Simulation summary

Compound & Symmetry & System & Theory & Remark & Result \\
\hline
Ba$_{2}$ZrSnO$_{6}$ & Fm-3m, #225 & N on the O site (NO), substituted fraction x = 1/24 & r2SCAN+rVV10 & - & net magnetic moment of the simulation cell (spin only) 1 Bohr magnetons; max. atomic spin moment m$_{s}$ 0.538 Bohr magnetons \\
Ca$_{4}$PBiO & I4mm, #107 & neutral P vacancy (VP), cell size N$_{atoms}$ = 35 & vdW-DF-cx & doubtful: a missing or small moment may come from starting with too little spin, or none & net magnetic moment of the simulation cell (spin only) 0.000 Bohr magnetons; max. atomic spin moment m$_{s}$ 0.000 Bohr magnetons \\
Al2O3 & R-3 & neutral Al vacancy (site 3 of 3), 40-atom cell & GGA-PBE & - & net magnetic moment of the simulation cell (spin only) 2.999 Bohr magnetons; max. atomic spin moment m$_{s}$ 0.436 Bohr magnetons \\
WSeS & P-6m2, #187 & neutral W vacancy (VW) (next to 6 S), cell size N$_{atoms}$ = 24 & GGA-PBE & doubtful & net magnetic moment of the simulation cell (spin only) 0.000 Bohr magnetons; max. atomic spin moment m$_{s}$ 0.000 Bohr magnetons \\
willemite-II Si$_{3}$N$_{4}$ & - & C on the N site (CN), substituted fraction x = 1/16 & PW91 & - & net magnetic moment of the simulation cell (spin only) 1 Bohr magnetons; max. atomic spin moment m$_{s}$ 0.335 Bohr magnetons \\
K$_{2}$TaNbO$_{6}$ & Fm-3m, #225 & neutral Ta vacancy (VTa), cell size N$_{atoms}$ = 40 & GGA-PBEsol & doubtful: the moment doesn't fit the electron count, so bands are partly filled on this k-mesh & net magnetic moment of the simulation cell (spin only) 4.583 Bohr magnetons; max. atomic spin moment m$_{s}$ 0.473 Bohr magnetons \\
Mg$_{2}$SiO$_{4}$ & P-3m1, #164 & N on the O site (NO) (site 2 of 2), doped with 6.25% nitrogen & PBE+D3(BJ) & - & net magnetic moment of the simulation cell (spin only) 1 Bohr magnetons; max. atomic spin moment m$_{s}$ 0.849 Bohr magnetons \\
MgCd3S4 & P21/m & P substituting for S (next to 6 Cd), 1 in 16 & LAK & doubtful: the moment doesn't fit the electron count, so bands are partly filled on this k-mesh & net magnetic moment of the simulation cell (spin only) 0.778 Bohr magnetons; max. atomic spin moment m$_{s}$ 0.205 Bohr magnetons \\
MoCr2Si6 & C222 & Ta substituting for Mo, 1 in 4 & vdW-DF-cx & doubtful: the moment doesn't fit the electron count, so bands are partly filled on this k-mesh & net magnetic moment of the simulation cell (spin only) 0.547 Bohr magnetons; max. atomic spin moment m$_{s}$ 0.091 Bohr magnetons \\
rutile MnF2 & P42/mnm & Fe substituting for Mn, 1 in 8 & GGA-PBEsol & - & net magnetic moment of the simulation cell (spin only) 1 Bohr magnetons; max. atomic spin moment m$_{s}$ 4.415 Bohr magnetons \\
Mg$_{2}$Zn$_{4}$S$_{3}$Se$_{3}$ & P3m1, #156 & Ga on the Zn site (GaZn) (site 2 of 4), substituted fraction x = 1/12 & r²SCAN & doubtful: the moment doesn't fit the electron count, so bands are partly filled on this k-mesh & net magnetic moment of the simulation cell (spin only) 0.875 Bohr magnetons; max. atomic spin moment m$_{s}$ 0.263 Bohr magnetons \\
černýite (Cu$_{2}$CdSnS$_{4}$) & - & neutral Cd vacancy (VCd), cell size N$_{atoms}$ = 32 & GGA-PBE & doubtful: the moment doesn't fit the electron count, so bands are partly filled on this k-mesh & net magnetic moment of the simulation cell (spin only) 0.863 Bohr magnetons; max. atomic spin moment m$_{s}$ 0.051 Bohr magnetons \\
GeSi$_{15}$ & Cm, #8 & neutral Si vacancy (VSi) (site 7 of 15), cell size N$_{atoms}$ = 48 & r²SCAN & doubtful: the moment doesn't fit the electron count, so bands are partly filled on this k-mesh & net magnetic moment of the simulation cell (spin only) 1 Bohr magnetons; max. atomic spin moment m$_{s}$ 0.215 Bohr magnetons \\
monoclinic HfO$_{2}$ & P2$_{1}$/c, #14 & Ta on the Hf site (TaHf), doped with 25% tantalum & revPBE & - & net magnetic moment of the simulation cell (spin only) 0.998 Bohr magnetons; max. atomic spin moment m$_{s}$ 0.578 Bohr magnetons \\
antifluorite Mg$_{2}$Si & - & neutral Mg vacancy (VMg), cell size N$_{atoms}$ = 24 & SCAN & - & net magnetic moment of the simulation cell (spin only) 0.000 Bohr magnetons; max. atomic spin moment m$_{s}$ 0.000 Bohr magnetons \\
NaReO4 & C2/c & neutral Na vacancy, 24-atom cell & GGA-PBEsol & doubtful: it relaxed to a cell whose proportions differ from the given one's by over 8% & net magnetic moment of the simulation cell (spin only) 0.999 Bohr magnetons; max. atomic spin moment m$_{s}$ 0.066 Bohr magnetons \\
MgO & Fm-3m & neutral Mg vacancy, 32-atom cell & r²SCAN & - & net magnetic moment of the simulation cell (spin only) 2 Bohr magnetons; max. atomic spin moment m$_{s}$ 0.177 Bohr magnetons \\
MoWO6 & P4mm & V substituting for Mo, 1 in 4 & PW91 & doubtful & net magnetic moment of the simulation cell (spin only) 0.048 Bohr magnetons; max. atomic spin moment m$_{s}$ 0.004 Bohr magnetons \\
InNbO$_{4}$ & P2/c, #13 & Ti on the Nb site (TiNb), substituted fraction x = 1/4 & r²SCAN & - & net magnetic moment of the simulation cell (spin only) 1 Bohr magnetons; max. atomic spin moment m$_{s}$ 0.150 Bohr magnetons \\
perovskite cesium cadmium fluoride & - & oxygen dopant on a fluorine site, 16.7% O doping & SCAN & - & net magnetic moment of the simulation cell (spin only) 1 Bohr magnetons; max. atomic spin moment m$_{s}$ 0.791 Bohr magnetons \\
W$_{4}$S$_{5}$Se$_{3}$ & P3m1, #156 & Ta on the W site (TaW) (site 4 of 4), substituted fraction x = 1/12 & r²SCAN & doubtful & net magnetic moment of the simulation cell (spin only) 0.002 Bohr magnetons; max. atomic spin moment m$_{s}$ 0.001 Bohr magnetons \\
SnSiO$_{4}$ & P-42$_{1}$m, #113 & neutral Si vacancy (VSi), cell size N$_{atoms}$ = 24 & r²SCAN & - & net magnetic moment of the simulation cell (spin only) 4 Bohr magnetons; max. atomic spin moment m$_{s}$ 0.598 Bohr magnetons \\
Ga$_{2}$SeS & P6$_{3}$mc, #186 & As on the S site (AsS), -1.5% (0001) epitaxial strain, dopant fraction 1/8 & SCAN & doubtful: the moment doesn't fit the electron count, so bands are partly filled on this k-mesh & net magnetic moment of the simulation cell (spin only) 0.562 Bohr magnetons; max. atomic spin moment m$_{s}$ 0.060 Bohr magnetons \\
Ga$_{3}$AlAs$_{4}$ & Pmm2, #25 & neutral As vacancy (VAs) (next to 4 Ga), cell size N$_{atoms}$ = 32 & GGA-PBEsol & doubtful & net magnetic moment of the simulation cell (spin only) 0.317 Bohr magnetons; max. atomic spin moment m$_{s}$ 0.018 Bohr magnetons \\
HgPbO$_{3}$ & R-3c, #167 & N on the O site (NO), doped with 8.33% nitrogen & LDA & - & net magnetic moment of the simulation cell (spin only) 1.048 Bohr magnetons; max. atomic spin moment m$_{s}$ 0.943 Bohr magnetons \\
Sc$_{3}$InAlN$_{5}$ & R3m, #160 & Hg on the Al site (HgAl), substituted fraction x = 1/4 & revPBE & doubtful & net magnetic moment of the simulation cell (spin only) 0.977 Bohr magnetons \\
GeSi$_{5}$N$_{8}$ & Pm, #6 & neutral Si vacancy (VSi) (site 1 of 5), cell size N$_{atoms}$ = 28 & GGA-PBEsol & - & net magnetic moment of the simulation cell (spin only) 3.957 Bohr magnetons; max. atomic spin moment m$_{s}$ 0.579 Bohr magnetons \\
ZnSiN$_{2}$ & R3m, #160 & O on the N site (ON) (next to 3 Si and 1 Zn), substituted fraction x = 1/14 & GGA-PBEsol & doubtful & net magnetic moment of the simulation cell (spin only) 0.211 Bohr magnetons; max. atomic spin moment m$_{s}$ 0.008 Bohr magnetons \\
SnGe2Si3N8 & C2 & Ga substituting for Si (site 2 of 2), 1 in 6 & GGA-PBE & - & net magnetic moment of the simulation cell (spin only) 0.999 Bohr magnetons; max. atomic spin moment m$_{s}$ 0.166 Bohr magnetons \\
CdCr$_{2}$S$_{4}$ & I4$_{1}$/amd, #141 & Au on the Cd site (AuCd), substituted fraction x = 1/4 & GGA-PBE & - & net magnetic moment of the simulation cell (spin only) 23 Bohr magnetons; max. atomic spin moment m$_{s}$ 2.889 Bohr magnetons \\
CuMnO2 & P-1 & Li substituting for Cu, 1 in 8 & GGA-PBEsol & - & net magnetic moment of the simulation cell (spin only) 0.000 Bohr magnetons; max. atomic spin moment m$_{s}$ 3.030 Bohr magnetons \\
Ga$_{8}$Se$_{7}$S & P1, #1 & neutral Ga vacancy (VGa) (site 1 of 8), cell size N$_{atoms}$ = 32 & PBE+D3(BJ) & doubtful & net magnetic moment of the simulation cell (spin only) 0.320 Bohr magnetons; max. atomic spin moment m$_{s}$ 0.049 Bohr magnetons \\